Relaxed structures from a DFT study of K on Sn's site in Zn2SnO4 (P4122)

They can include metastable forms and reference structures, such as a clean host or a free molecule. Learned potentials proposed many of the starting structures, and made any amorphous part.

A periodic cell (KO64Sn15Zn32, charge -3), relaxed in r2SCAN with forces of up to 0.18 eV/Å left:
112
Lattice="6.133 6.133 -8.6148 6.133 -6.133 -8.6148 -6.133 6.133 -8.6148" pbc="T T T"
Zn 4.77 6.142 -23.711
O 6.054 4.557 -23.603
O 4.552 3.222 -21.634
O 4.561 6.082 -21.594
O 7.699 3.204 -21.452
Zn 6.127 4.765 -21.538
O 2.941 4.563 -19.461
O 6.199 4.594 -19.46
O 6.179 1.572 -19.373
Sn 7.547 3.074 -19.381
O 9.035 1.588 -19.311
O 2.941 7.703 -19.3
Zn 4.589 4.539 -18.282
O 1.291 3.047 -17.358
O 7.736 0.084 -17.303
O 7.745 2.959 -17.33
O 1.556 6.195 -17.282
O 1.572 9.012 -17.321
O 10.66 0.083 -17.161
K 3.066 1.272 -17.233
Zn 0.077 1.372 -17.23
Zn 6.052 1.373 -17.234
Sn 9.199 1.471 -17.232
O 4.574 6.195 -17.182
Sn 3.066 7.547 -17.233
O 4.839 3.047 -17.109
Zn 1.541 4.539 -16.184
Zn 1.528 10.698 -16.175
Zn 7.662 4.564 -16.143
O 9.363 1.587 -15.153
O 3.191 7.703 -15.165
Zn 4.743 0.039 -15.087
O -0.046 1.572 -15.092
O 6.14 1.577 -15.081
Sn 4.705 3.038 -15.101
Sn -1.415 3.073 -15.085
Zn -1.394 6.141 -15.077
Zn 4.756 6.118 -15.086
O -0.077 7.711 -15.131
Sn -1.459 9.212 -15.075
O 9.315 -1.567 -14.997
O -0.068 4.593 -15.004
O 3.19 4.561 -15.003
O 6.081 4.584 -14.986
O 6.09 -1.607 -14.941
O 3.349 1.557 -14.82
Zn 1.616 1.568 -14.012
Zn 7.726 1.564 -13.99
Zn 1.552 7.697 -14.001
O 4.502 -2.946 -13.022
O -1.568 3.203 -13.013
O 4.589 3.266 -12.984
O -1.562 6.072 -12.994
O 4.54 6.096 -13
O 7.674 -2.867 -12.868
Sn 3.058 -1.433 -12.927
Zn 6.139 -1.375 -12.915
Sn 9.193 -1.434 -12.914
O 1.561 -0.061 -12.856
O 4.579 -0.099 -12.917
O 7.725 -0.037 -12.85
Sn -3.06 4.7 -12.923
Sn 3.069 4.701 -12.933
Zn 0.004 4.765 -12.924
Zn 6.125 4.758 -12.936
O 1.57 6.083 -12.87
O 1.579 3.221 -12.832
O 7.761 3.187 -12.829
Zn 4.591 1.582 -11.907
Zn 4.54 7.697 -11.859
Zn -1.551 1.564 -11.848
Zn -1.616 7.701 -11.838
O -3.349 7.69 -11.03
O 2.925 -1.575 -10.852
O 6.183 -1.55 -10.865
O -3.164 4.526 -10.859
O 6.174 4.526 -10.91
O 0.077 4.557 -10.861
O 2.95 4.567 -10.851
O 6.126 -4.555 -10.769
Sn 7.562 -3.094 -10.753
Zn 1.393 0.007 -10.773
Zn 7.508 -0.015 -10.764
Sn 1.458 3.081 -10.775
Sn 7.578 3.075 -10.769
Zn 1.362 6.142 -10.753
O 0.077 1.578 -10.719
O 2.944 1.589 -10.688
O 6.196 1.568 -10.726
Zn 4.603 -1.568 -9.708
Zn -1.529 4.566 -9.675
Zn 4.644 4.636 -9.695
O -4.948 5.914 -8.808
O 1.572 0.073 -8.667
O 1.577 2.947 -8.704
O 4.56 0.073 -8.568
Zn -0.001 1.384 -8.611
Zn 6.132 1.386 -8.624
Sn 3.066 1.454 -8.618
O 4.521 -3.173 -8.521
O -1.573 2.879 -8.53
O 4.555 2.947 -8.532
O -1.187 5.915 -8.427
Zn 1.489 4.635 -7.54
O -0.066 1.568 -6.511
O 3.187 1.588 -6.547
Sn -1.447 3.075 -6.467
O 3.206 -1.576 -6.384
O -2.97 4.526 -6.377
Zn 1.538 1.582 -5.329
O 1.552 -0.099 -4.318
Zn 1.39 0.039 -2.147

A periodic cell (KO64Sn15Zn32, charge -1), relaxed in r2SCAN with forces of up to 0.14 eV/Å left:
112
Lattice="6.133 6.133 -8.6148 6.133 -6.133 -8.6148 -6.133 6.133 -8.6148" pbc="T T T"
Zn 4.806 6.152 -23.721
O 4.576 3.229 -21.661
Sn 3.084 4.711 -21.558
O 4.597 6.076 -21.632
Zn 6.151 4.741 -21.549
O 7.703 3.174 -21.42
Zn 4.577 7.674 -20.475
O 2.948 4.565 -19.491
O 6.199 4.58 -19.462
Sn 7.546 3.066 -19.366
O 6.139 1.571 -19.275
O 9.034 1.56 -19.291
O 2.942 7.679 -19.311
Zn 4.597 4.578 -18.299
O 1.121 3.214 -17.45
O 7.627 0.108 -17.262
O 7.766 2.956 -17.308
O 1.551 6.193 -17.312
O 1.57 8.976 -17.336
O 10.76 0.115 -17.202
Sn 9.189 1.425 -17.227
Zn 6.171 1.609 -17.165
K 3.013 1.821 -17.184
O 4.578 6.183 -17.157
Sn 3.068 7.52 -17.233
O 4.958 3.173 -17.019
Zn 1.522 4.602 -16.162
Zn 7.633 4.586 -16.138
Zn 1.596 10.517 -16.068
O 0.001 1.578 -15.2
O 9.364 1.559 -15.166
O 3.19 7.677 -15.156
O 5.96 -1.501 -15.108
Zn 4.532 0.034 -15.093
O 6.064 1.498 -15.135
Sn -1.415 3.069 -15.096
Zn -1.372 6.15 -15.076
Zn 4.762 6.113 -15.065
O -0.056 7.719 -15.136
Sn -1.444 9.212 -15.1
O -0.047 10.698 -15.06
O 9.337 -1.553 -15.032
Sn 4.734 3.077 -14.999
O -0.074 4.587 -14.994
O 3.177 4.556 -14.975
O 6.106 4.6 -14.903
O 3.336 1.607 -14.788
Zn 1.597 1.557 -13.967
Zn 7.692 1.553 -14.026
Zn 1.556 7.677 -13.989
O 4.565 -2.964 -12.982
Zn 6.147 -1.315 -13.012
O -1.57 3.173 -13.042
O -1.573 6.053 -12.995
O 4.53 6.097 -12.959
O 7.67 -2.845 -12.94
Sn 3.086 -1.465 -12.85
O 4.562 -0.089 -12.926
O 7.735 -0.038 -12.895
O 7.698 3.174 -12.866
O 4.606 3.298 -12.905
Zn -0.02 4.748 -12.91
Sn 3.05 4.71 -12.907
O 1.57 -0.087 -12.847
O 1.554 3.231 -12.801
Zn 6.123 4.828 -12.833
O 1.54 6.077 -12.835
Zn 4.555 1.569 -11.889
Zn -1.604 7.693 -11.865
Zn 4.571 7.684 -11.82
O 6.156 -1.53 -10.955
O -3.157 4.45 -10.969
O -3.322 7.75 -11.002
Sn 7.535 -3.051 -10.847
O 2.924 -1.593 -10.809
Zn 1.365 0.01 -10.769
Zn 7.495 -0.013 -10.791
Sn 7.582 3.044 -10.798
O 0.049 4.565 -10.79
O 2.93 4.58 -10.818
O 0.057 1.584 -10.713
O 2.921 1.582 -10.682
O 6.182 1.576 -10.746
Sn 1.445 3.078 -10.747
O 6.311 4.64 -10.734
Zn 1.333 6.149 -10.747
Zn -4.515 6.168 -10.742
Zn -1.59 4.39 -9.773
Zn 4.636 -1.545 -9.713
Zn 4.626 4.601 -9.705
Zn 6.059 -4.506 -8.709
O 1.56 0.069 -8.665
O 1.579 2.937 -8.685
O -3.809 5.679 -8.704
O 4.574 0.071 -8.569
Zn -0.003 1.374 -8.599
Sn 3.067 1.435 -8.619
Zn 6.133 1.383 -8.639
O 4.474 -3.171 -8.537
O -1.569 2.844 -8.512
O 4.552 2.942 -8.549
O -2.306 5.703 -8.535
Zn 1.507 4.596 -7.53
O 3.211 1.583 -6.556
O -0.052 1.569 -6.493
O 3.205 -1.59 -6.422
Sn -1.45 3.04 -6.434
O -2.968 4.454 -6.263
Zn 1.575 1.567 -5.354
Sn 3.048 -1.464 -4.38
O 1.577 -0.08 -4.297
O 0.074 1.497 -2.108

A periodic cell (KO64Sn15Zn32, charge +1, atomic moments summing to 1.7 μB), relaxed in r2SCAN with forces of up to 0.29 eV/Å left:
112
Lattice="6.133 6.133 -8.6148 6.133 -6.133 -8.6148 -6.133 6.133 -8.6148" pbc="T T T"
Zn 4.704 6.117 -23.736
O 4.546 3.226 -21.654
O 4.537 6.035 -21.65
Zn 6.106 4.731 -21.558
O 7.697 3.211 -21.488
Zn 4.549 7.592 -20.565
O 2.955 4.572 -19.477
O 6.207 4.601 -19.469
Sn 7.58 3.099 -19.428
O 6.159 1.607 -19.308
O 9.051 1.596 -19.334
Sn 1.534 3.015 -19.265
O 2.988 7.728 -19.295
Zn 4.586 4.517 -18.31
O 7.813 3.041 -17.351
O 7.62 0.182 -17.275
Sn 9.254 1.462 -17.283
O 1.464 2.94 -17.267
O 1.539 6.158 -17.307
O 1.592 8.985 -17.325
O 10.72 0.089 -17.179
Zn 0.191 1.41 -17.161
Zn 6.301 1.756 -17.156
O 4.592 6.15 -17.168
Sn 3.057 7.466 -17.207
O 4.719 2.934 -17.148
Zn 1.522 4.512 -16.192
Zn 1.515 10.598 -16.146
O 3.168 0.685 -15.485
O 9.312 1.602 -15.192
Sn 4.707 3.219 -15.176
O 3.222 7.68 -15.151
O -0.129 1.553 -15.104
O 6.057 1.658 -15.108
Sn -1.458 3.092 -15.098
Zn -1.371 6.147 -15.088
O -0.061 7.708 -15.144
Sn -1.446 9.204 -15.097
O 2.943 1.912 -15.015
O -0.07 4.573 -15.004
O 3.193 4.626 -14.999
O 6.125 4.647 -15.014
Zn 4.787 6.197 -15.04
O -0.079 10.697 -15.028
Zn 5.047 0.065 -14.811
Zn 7.74 1.574 -13.974
Zn 1.555 7.695 -14.021
Zn 1.271 1.611 -13.805
O 4.558 3.235 -13.06
O 4.564 -2.907 -13.029
Sn 3.043 -1.431 -12.963
O -1.588 3.191 -13.005
Zn 0.021 4.802 -12.959
O -1.554 6.071 -12.983
O 4.601 6.094 -12.962
Sn 9.152 -1.457 -12.943
O 4.561 -0.062 -12.928
O 7.654 -0.066 -12.894
O 1.54 -0.045 -12.857
Zn 6.137 4.726 -12.927
Sn 3.082 4.755 -12.928
O 1.573 6.11 -12.851
O 7.669 -2.906 -12.834
Zn 6.125 -1.508 -12.811
O 7.703 3.21 -12.841
O 1.576 3.269 -12.82
Zn 4.585 1.605 -11.854
Zn -1.601 7.74 -11.897
O 2.946 -1.56 -10.898
O -3.121 4.458 -10.887
O 2.972 4.605 -10.85
O -3.275 7.636 -10.911
O 6.229 -1.604 -10.802
Zn 1.383 0.023 -10.78
Zn 7.487 -0.039 -10.775
Sn 1.51 3.123 -10.764
Sn 7.585 3.053 -10.769
O 0.083 4.591 -10.816
O 6.264 4.611 -10.798
Zn 1.354 6.2 -10.77
O 6.18 -4.548 -10.697
O 2.929 1.596 -10.706
O 6.203 1.572 -10.743
O 0.005 1.704 -10.741
Zn -1.464 3.585 -10.307
Zn 4.603 -1.569 -9.714
Zn 4.622 4.618 -9.678
K -2.106 6.279 -9.221
O -4.7 5.962 -8.791
O 1.569 0.103 -8.721
O 1.599 2.957 -8.713
O 4.561 0.062 -8.579
Zn 0.003 1.351 -8.605
Zn 6.132 1.36 -8.622
Sn 3.087 1.452 -8.621
O 4.57 2.944 -8.559
O 4.548 -3.172 -8.533
O -1.589 2.836 -8.545
Zn 1.593 -1.475 -7.553
Zn 1.575 4.628 -7.6
O 3.203 1.581 -6.555
O -0.03 1.611 -6.519
Sn -1.438 3.066 -6.484
O -0.097 4.596 -6.537
O 3.203 -1.548 -6.388
O -2.973 4.441 -6.4
O 3.177 4.555 -6.411
Zn 1.576 1.592 -5.345
Sn 3.065 -1.418 -4.336
O 1.546 -0.079 -4.277
Zn -1.517 1.588 -3.222
Zn 1.377 0.092 -2.231

A periodic cell (KO64Sn15Zn32, charge +3), relaxed in r2SCAN with forces of up to 0.22 eV/Å left:
112
Lattice="6.133 6.133 -8.6148 6.133 -6.133 -8.6148 -6.133 6.133 -8.6148" pbc="T T T"
Zn 4.671 6.112 -23.698
O 6.03 4.548 -23.612
O 4.503 3.21 -21.623
O 4.565 6.096 -21.632
O 7.732 3.193 -21.481
Zn 6.113 4.769 -21.524
O 2.972 4.588 -19.504
O 6.211 4.567 -19.487
O 6.174 1.546 -19.372
Sn 1.589 3.047 -19.426
Sn 7.565 3.057 -19.404
O 9.061 1.574 -19.296
O 2.938 7.731 -19.328
Zn 4.621 4.559 -18.316
Zn 5.948 1.395 -17.343
O 7.684 2.934 -17.346
O 1.967 3.353 -17.31
O 1.548 6.253 -17.317
Sn 3.11 7.542 -17.28
O 1.622 9.051 -17.324
O 10.696 0.084 -17.175
Sn 9.117 1.435 -17.215
O 4.625 2.956 -17.228
O 4.592 6.177 -17.181
K 2.385 -0.064 -17.062
O 1.553 2.332 -16.52
Zn 7.667 4.561 -16.168
Zn 1.555 4.887 -15.963
Zn 1.481 9.808 -15.567
O 6.053 1.573 -15.181
O 9.297 1.579 -15.161
Sn 4.603 3.027 -15.209
O 3.153 7.744 -15.188
Zn 4.778 0.017 -15.088
O -0.14 1.499 -15.129
Sn -1.477 3.069 -15.06
O 6.035 4.516 -15.077
Zn -1.394 6.15 -15.084
Zn 4.789 6.108 -15.077
O 0.002 7.783 -15.146
Sn -1.5 9.183 -15.061
O 6.055 -1.553 -14.994
O 9.309 -1.558 -15.028
O 3.267 1.449 -15.048
O -0.085 4.574 -15.007
O 3.217 4.604 -14.966
Zn 1.567 1.553 -14.016
Zn 7.629 1.569 -14.015
Zn 1.564 7.61 -13.911
O 4.6 3.208 -13.06
O 4.582 -2.942 -12.99
O 4.625 -0.082 -13.025
O -1.568 3.201 -13.008
Zn 6.144 4.638 -13.033
O -1.548 6.081 -13.007
O 4.623 6.068 -12.951
O 7.689 -2.909 -12.888
Zn 6.156 -1.455 -12.883
Sn 3.091 -1.433 -12.904
Sn 9.188 -1.391 -12.949
O 1.578 -0.08 -12.885
O 7.667 -0.051 -12.879
O 1.613 3.195 -12.869
Sn -3.038 4.699 -12.927
Zn 0.013 4.722 -12.926
Sn 3.121 4.686 -12.893
O 7.717 3.223 -12.842
O 1.591 6.027 -12.844
Zn -1.537 1.557 -11.855
Zn 4.602 1.572 -11.899
Zn -1.632 7.68 -11.818
Zn 4.561 7.686 -11.832
O 2.955 -1.587 -10.856
O 0.1 4.536 -10.883
O 6.265 -1.616 -10.797
Zn 1.399 -0.012 -10.783
Zn 7.512 0.029 -10.801
Sn 1.472 3.036 -10.804
Sn 7.6 3.112 -10.777
O 2.967 4.527 -10.84
O -3.164 4.587 -10.837
O 6.286 4.68 -10.755
Zn 1.394 6.108 -10.767
O -3.337 7.572 -10.829
O 0.082 1.553 -10.732
O 2.963 1.554 -10.712
O 6.205 1.623 -10.74
O 6.221 -4.504 -10.593
Zn 4.604 -1.554 -9.701
Zn -1.44 4.49 -9.714
Zn 4.605 4.575 -9.687
Zn 5.921 -4.626 -8.663
O 1.575 0.053 -8.684
Zn 6.115 1.417 -8.667
O 1.587 2.913 -8.721
O 1.524 6.196 -8.715
O 4.599 0.059 -8.559
Zn 0.023 1.375 -8.633
Sn 3.081 1.416 -8.644
O 4.522 -3.185 -8.519
O -1.543 2.882 -8.53
O 4.568 2.923 -8.531
O -1.296 5.933 -8.431
Zn 1.503 4.596 -7.597
O 3.21 1.549 -6.567
O -0.066 1.554 -6.53
Sn -1.431 3.04 -6.453
O 3.196 -1.581 -6.388
O -2.963 4.481 -6.363
Zn 1.559 1.581 -5.443
O 1.534 -0.113 -4.428
Zn 1.316 0.131 -2.5

A periodic cell (KO64Sn15Zn32, charge -2, atomic moments summing to 0.9 μB), relaxed in r2SCAN with forces of up to 0.21 eV/Å left:
112
Lattice="6.133 6.133 -8.6148 6.133 -6.133 -8.6148 -6.133 6.133 -8.6148" pbc="T T T"
Zn 4.767 6.147 -23.707
O 6.052 4.559 -23.612
O 4.552 3.228 -21.64
O 4.564 6.084 -21.598
O 7.702 3.203 -21.456
Zn 6.128 4.766 -21.536
O 2.944 4.569 -19.467
O 6.2 4.589 -19.46
O 6.174 1.568 -19.362
Sn 7.549 3.072 -19.383
O 9.038 1.584 -19.311
O 2.944 7.71 -19.301
Zn 4.591 4.544 -18.287
O 1.318 3.039 -17.363
O 7.722 0.083 -17.297
O 7.744 2.957 -17.329
O 1.557 6.197 -17.29
O 1.576 9.024 -17.322
O 10.679 0.084 -17.173
K 3.078 1.277 -17.237
Zn 0.057 1.411 -17.238
Zn 6.08 1.409 -17.23
Sn 9.2 1.47 -17.236
O 4.576 6.195 -17.181
Sn 3.067 7.545 -17.236
O 4.822 3.04 -17.111
Zn 1.541 4.544 -16.186
Zn 1.518 10.668 -16.155
Zn 7.666 4.569 -16.145
O 9.362 1.583 -15.159
O 3.191 7.711 -15.171
Zn 4.743 0.054 -15.052
O -0.038 1.57 -15.108
O 6.133 1.582 -15.097
Sn -1.415 3.071 -15.087
Sn 4.697 3.054 -15.095
Zn -1.388 6.138 -15.082
Zn 4.761 6.126 -15.085
O -0.074 7.712 -15.135
Sn -1.462 9.205 -15.08
O 6.075 -1.574 -14.987
O 9.324 -1.562 -15
O -0.065 4.588 -15.008
O 3.189 4.569 -15.004
O 6.081 4.585 -14.987
O 3.349 1.559 -14.833
Zn 1.615 1.571 -14.008
Zn 7.722 1.57 -13.994
Zn 1.551 7.695 -14.004
O 4.513 -2.936 -13.032
O -1.568 3.204 -13.014
O 4.6 3.271 -12.977
O -1.56 6.073 -12.994
O 4.547 6.1 -12.997
O 7.664 -2.859 -12.882
Sn 3.059 -1.433 -12.926
Zn 6.143 -1.381 -12.922
Sn 9.193 -1.426 -12.917
O 1.562 -0.061 -12.861
O 4.585 -0.101 -12.924
O 7.719 -0.034 -12.86
Sn -3.058 4.703 -12.929
Sn 3.074 4.707 -12.938
Zn 0.006 4.766 -12.929
Zn 6.122 4.751 -12.934
O 1.571 6.084 -12.873
O 1.582 3.225 -12.831
O 7.755 3.197 -12.825
Zn -1.547 1.563 -11.85
Zn 4.595 1.581 -11.902
Zn 4.543 7.703 -11.862
Zn -1.61 7.707 -11.849
O -3.347 7.693 -11.028
O 2.926 -1.579 -10.855
O 6.184 -1.547 -10.87
O 0.085 4.558 -10.857
O 2.944 4.57 -10.855
O 6.192 4.556 -10.872
O 6.133 -4.549 -10.76
Sn 7.569 -3.077 -10.766
Zn 1.392 0.004 -10.773
Zn 7.507 -0.007 -10.771
Sn 1.464 3.071 -10.774
Sn 7.585 3.074 -10.77
O -3.165 4.547 -10.848
Zn 1.369 6.147 -10.764
O 0.077 1.578 -10.719
O 2.95 1.584 -10.691
O 6.199 1.579 -10.726
Zn 4.599 -1.565 -9.711
Zn -1.514 4.531 -9.703
Zn 4.609 4.618 -9.696
O -4.927 5.931 -8.797
O 1.573 0.07 -8.669
O 1.579 2.943 -8.705
O 4.562 0.07 -8.571
Zn 0.003 1.38 -8.614
Zn 6.13 1.383 -8.626
Sn 3.067 1.45 -8.618
O 4.524 -3.177 -8.527
O -1.573 2.891 -8.534
O 4.556 2.945 -8.536
O -1.203 5.926 -8.445
Zn 1.528 4.615 -7.547
O -0.065 1.581 -6.516
O 3.186 1.584 -6.548
Sn -1.45 3.073 -6.471
O 3.209 -1.579 -6.386
O -2.965 4.545 -6.391
Zn 1.539 1.582 -5.339
O 1.547 -0.1 -4.321
Zn 1.388 0.055 -2.19

A periodic cell (KO64Sn15Zn32, atomic moments summing to 0.9 μB), relaxed in r2SCAN with forces of up to 0.25 eV/Å left:
112
Lattice="6.133 6.133 -8.6148 6.133 -6.133 -8.6148 -6.133 6.133 -8.6148" pbc="T T T"
Zn 4.715 6.126 -23.739
O 6.057 4.572 -23.64
O 4.549 3.236 -21.665
Zn 6.105 4.738 -21.557
O 4.533 6.043 -21.649
O 7.694 3.207 -21.471
Zn 4.551 7.606 -20.564
O 2.95 4.58 -19.492
O 6.204 4.603 -19.463
Sn 7.579 3.101 -19.415
O 6.172 1.607 -19.309
O 9.06 1.599 -19.329
Sn 1.529 3.015 -19.276
O 2.988 7.734 -19.303
Zn 4.575 4.51 -18.313
O 7.64 0.19 -17.272
Sn 9.28 1.469 -17.276
O 1.461 2.979 -17.283
O 7.82 3.035 -17.346
O 1.536 6.163 -17.307
O 1.582 8.991 -17.333
O 10.731 0.083 -17.178
Zn 6.307 1.748 -17.152
O 4.73 2.93 -17.164
O 4.583 6.157 -17.187
Sn 3.046 7.477 -17.219
Zn 0.284 1.38 -17.116
Zn 1.525 4.52 -16.185
Zn 1.527 10.671 -16.174
O 3.132 0.62 -15.439
O 9.312 1.607 -15.189
Sn 4.66 3.181 -15.189
O 3.224 7.657 -15.16
O -0.119 1.561 -15.083
O 6.041 1.638 -15.115
Sn -1.451 3.089 -15.102
Zn -1.371 6.151 -15.083
Zn 4.783 6.169 -15.057
O -0.059 7.711 -15.139
Sn -1.438 9.212 -15.106
O 2.952 1.926 -14.984
O -0.073 4.58 -15
O 3.185 4.636 -14.996
O 6.097 4.612 -15.026
Zn 4.982 0.06 -14.837
Zn 7.723 1.571 -13.99
Zn 1.564 7.7 -14.02
Zn 1.335 1.611 -13.825
O 4.544 3.228 -13.066
O 4.571 -2.917 -13.018
Sn 3.043 -1.436 -12.971
O -1.588 3.202 -13.004
O -1.556 6.069 -12.981
O 4.592 6.095 -12.972
Sn 9.15 -1.452 -12.949
O 4.566 -0.078 -12.927
O 7.655 -0.066 -12.904
Zn 6.13 4.719 -12.932
Zn 0.019 4.799 -12.948
Sn 3.082 4.753 -12.925
O 7.666 -2.897 -12.85
Zn 6.124 -1.5 -12.825
O 1.542 -0.052 -12.845
O 7.719 3.193 -12.848
O 1.566 3.28 -12.806
O 1.571 6.111 -12.847
Zn 4.589 1.602 -11.869
Zn -1.591 7.75 -11.903
O -3.271 7.661 -10.96
O 2.946 -1.562 -10.899
O -3.128 4.461 -10.885
O 6.224 4.563 -10.855
O 6.23 -1.598 -10.815
Zn 1.384 0.026 -10.777
Zn 7.497 -0.037 -10.78
Sn 1.508 3.119 -10.758
Sn 7.572 3.054 -10.776
O 0.085 4.592 -10.802
O 2.965 4.608 -10.845
Zn 1.361 6.198 -10.764
O 6.183 -4.548 -10.694
O 2.933 1.596 -10.703
O 6.203 1.555 -10.746
O 0.008 1.702 -10.736
Zn -1.477 3.626 -10.281
Zn 4.611 -1.567 -9.716
Zn 4.642 4.621 -9.69
K -2.13 6.346 -9.211
O -4.631 5.999 -8.78
O 1.569 0.1 -8.709
O 1.601 2.957 -8.709
O 4.561 0.067 -8.577
Zn 0.001 1.352 -8.607
Zn 6.134 1.367 -8.625
Sn 3.083 1.453 -8.618
O 4.567 2.94 -8.557
O 4.547 -3.156 -8.528
O -1.585 2.832 -8.538
Zn 1.569 4.634 -7.598
Zn 1.577 -1.488 -7.535
O 3.205 1.587 -6.552
O -0.031 1.596 -6.518
Sn -1.438 3.052 -6.469
O -0.112 4.603 -6.54
O 3.205 -1.549 -6.383
O -2.99 4.377 -6.385
O 3.178 4.559 -6.414
Zn 1.576 1.579 -5.329
Sn 3.053 -1.415 -4.33
O 1.536 -0.091 -4.289
Zn -1.505 1.576 -3.218
Zn 1.369 0.078 -2.177

A periodic cell (KO64Sn15Zn32, charge +2, atomic moments summing to 2.6 μB), relaxed in r2SCAN with forces of up to 0.30 eV/Å left:
112
Lattice="6.133 6.133 -8.6148 6.133 -6.133 -8.6148 -6.133 6.133 -8.6148" pbc="T T T"
Zn 4.705 6.117 -23.738
O 6.05 4.568 -23.644
O 4.539 3.225 -21.655
O 4.542 6.043 -21.659
Zn 6.108 4.728 -21.559
O 7.7 3.216 -21.482
Zn 4.547 7.594 -20.562
O 2.955 4.562 -19.484
O 6.202 4.599 -19.468
Sn 7.58 3.101 -19.423
O 6.149 1.61 -19.289
O 9.053 1.599 -19.326
Sn 1.533 3.028 -19.312
O 2.98 7.722 -19.297
Zn 4.593 4.522 -18.303
O 7.617 0.191 -17.271
Sn 9.243 1.471 -17.273
O 1.497 2.914 -17.27
O 7.809 3.045 -17.345
O 1.542 6.145 -17.307
O 1.589 8.98 -17.324
O 10.728 0.099 -17.193
Zn 0.125 1.403 -17.189
Zn 6.285 1.764 -17.164
O 4.59 6.147 -17.163
Sn 3.054 7.464 -17.208
O 4.68 2.927 -17.137
Zn 1.528 4.528 -16.171
Zn 1.516 10.581 -16.137
O 3.187 0.695 -15.534
O 9.318 1.601 -15.19
Sn 4.71 3.217 -15.161
O -0.11 1.559 -15.146
O 6.066 1.663 -15.122
Sn -1.458 3.09 -15.107
Zn -1.378 6.153 -15.089
O -0.062 7.706 -15.144
O 3.22 7.681 -15.149
Sn -1.444 9.205 -15.099
O 2.963 1.881 -14.979
O -0.066 4.57 -15.016
O 3.181 4.616 -14.998
O 6.124 4.651 -15.01
Zn 4.783 6.198 -15.036
Zn 5.063 0.067 -14.81
Zn 7.74 1.58 -13.971
Zn 1.555 7.699 -14.019
Zn 1.266 1.609 -13.808
O 4.568 3.246 -13.052
O 4.572 -2.906 -13.02
Sn 3.051 -1.422 -12.968
O -1.582 3.192 -13.017
Zn 0.024 4.804 -12.959
O -1.555 6.075 -12.981
O 4.602 6.099 -12.957
Sn 9.155 -1.448 -12.949
O 4.568 -0.057 -12.929
O 7.653 -0.068 -12.893
O 1.536 -0.046 -12.86
Zn 6.14 4.738 -12.921
Sn 3.083 4.756 -12.924
O 7.67 -2.915 -12.835
Zn 6.121 -1.496 -12.816
O 7.7 3.216 -12.842
O 1.574 3.268 -12.819
O 1.572 6.112 -12.848
Zn -1.586 7.74 -11.901
Zn 4.58 1.608 -11.849
O 2.942 -1.557 -10.901
O -3.122 4.46 -10.886
O -3.264 7.643 -10.882
O 6.231 -1.614 -10.79
Zn 1.375 0.028 -10.78
Zn 7.491 -0.032 -10.776
Sn 1.505 3.118 -10.759
Sn 7.582 3.053 -10.769
O 0.078 4.592 -10.818
O 2.965 4.607 -10.847
O 6.265 4.614 -10.786
Zn 1.354 6.196 -10.768
O 6.193 -4.552 -10.673
O 2.924 1.595 -10.715
O 6.204 1.568 -10.742
O -0.007 1.706 -10.74
Zn -1.462 3.567 -10.31
Zn 4.583 -1.555 -9.716
Zn 4.614 4.606 -9.679
K -2.07 6.219 -9.226
O -4.703 5.966 -8.78
O 1.565 0.102 -8.722
O 1.594 2.96 -8.708
O 4.556 0.065 -8.58
Zn 0.003 1.352 -8.606
Zn 6.133 1.356 -8.623
Sn 3.078 1.455 -8.635
O 4.568 2.942 -8.559
O 4.572 -3.18 -8.547
O -1.594 2.835 -8.541
Zn 1.571 4.626 -7.6
Zn 1.59 -1.466 -7.55
O 3.203 1.582 -6.563
O -0.035 1.609 -6.52
Sn -1.442 3.069 -6.479
O -0.093 4.594 -6.53
O 3.21 -1.548 -6.386
O -2.97 4.452 -6.402
O 3.182 4.565 -6.414
Zn 1.575 1.586 -5.374
Sn 3.063 -1.419 -4.333
O 1.558 -0.062 -4.259
Zn -1.529 1.585 -3.219
Zn 1.395 0.069 -2.214
